Simulation summary

HSE06 hybrid DFT gives ScOF in Imma an ion-clamped dielectric constant of 2.84, a frequency of the lowest-lying optic mode at the zone centre of 81 1/cm and a highest zone-centre phonon wavenumber with the longitudinal-optical (LO) correction of 832 1/cm.